Calculated properties

BaTiO3 (perovskite, 8 f.u. cell, 5 Sn in place of Ti), one quasi-random cell, stress-free, space group Amm2, pseudocubic axes a ≤ b ≤ c
functional: DFT (PBEsol)
remark: not checked against measurements; includes local shifts around the defects
average polar shift of Ti in the a direction: 0.000 Å
average Ti polar off-centering along b: 0.095 Å
mean Ti polar displacement along the c axis: 0.095 Å
ionic polarization P_ion (nominal charges): 8.1 μC cm⁻²

Lu-substituted anatase TiO2 with 2 Lu on the Ti sublattice and 1 vacancy on the O sublattice per 12 f.u., most favorable arrangement found, P1 symmetry, no external stress, a ≤ b in the ideal anatase frame
functional: r2SCAN+rVV10
remark: not checked against measurements; includes local shifts around the defects
average polar shift of Ti in the a direction: 0.009 Å
average Ti polar off-centering along b: 0.007 Å
mean Ti polar displacement along the c axis: 0.008 Å
ionic polarization P_ion (nominal charges): 1.8 μC cm⁻²